Computed values

WSiC2 in P63/mmc by r2SCAN -> crystallographic density Dx 10.64 g/cm3, decomposition energy (negative if stable) 483 meV per atom, E_coh 6.72 eV/atom, density of states at the Fermi level 0.04 per eV per atom
bornhardtite (tricobalt tetraselenide) by HSE06 -> calculated VBM–CBM gap 1.18 eV